First-principles data

Ca2FeReO6 (P21/c), (010) surface, 11.1 Å film | r2SCAN (remark: doubtful) | workfunction 4.38 eV
ZrTi3Nb3, (001) film, about 15 Å thick (on the ordered crystal's own axes) | HSE12s | workfunction 3.22 eV
CoPt2Ni4 (R3m), (11-20) surface, 5.2 Å film | r2SCAN+rVV10 | workfunction 4.72 eV
Ru₃PtGeSi₃, (110) surface slab, about 11 Å thick, with Ga for the outermost Si | HISS | workfunction 4.84 eV
RuCo₃Ni₃ (No. 160), (112̄0) surface plane, 3.8 Å film | PBEsol | workfunction 4.53 eV
PtNi₃ (No. 12), (010) surface plane, 6.5 Å film | HSE06 (remark: doubtful) | workfunction 4.37 eV
SrIr₂Si₂ (No. 139), (100) surface plane, 4.1 Å film | PBEsol | workfunction 4.06 eV
ZrSnS₂Te₂, Br(S) (next to 2 Sn and 1 Zr) in a sheet, 1 in 12 | r2SCAN (remark: doubtful) | workfunction 5.54 eV